First-principles data

crystal; system; theory; remark; result
oxygen vacancy (V_O) in the vicinity of the HfSiO4/Si(001) interface; 2.7 Å into the amorphous HfSiO4 from interface 1, the upper (001) face of Si against HfSiO4, total charge 0, reaction: the O vacancy + H2 → 2 H on its cations; HISS; "one path at one site in one model; an end point may not be fully relaxed; more than one step, with one saddle converged; not checked against measurements"; forward barrier 0.74 eV
diamond cubic silicon; N in an interstitial position adjacent to C in an interstitial position, N↑ − N↓ equivalent to 1 μB at q = 0 and 0 μB at q = -1; HISS; -; "mass-weighted displacement ΔQ between the charge states (0/-1) 0.77 amu^½ Å; largest displacement of an atom between the charge states (0/-1) 0.06 Å"